First-principles data

compound & symmetry & system & theory & average DOS within approximately ±0.2 eV of the Fermi level [states/eV per atom] \\
\hline
rhodium metal (Rh) & R-3m & (0001)-oriented surface, 19.6 Å thin film & DFT (PBEsol) & 1.604 \\